1. Al5 Li1 Sb4 Te2 (space group C2): r2SCAN+rVV10 volume per atom 29.2 Å^3/atom
2. Mg7Hg7ZnTcSe8S8 (space group Pm): r2SCAN+rVV10 volume per atom 25.3 Å^3/atom